PBEsol run on Na3HF2 in Immm, -1.6% uniaxial strain along [001] finished: ε(0) = 6.3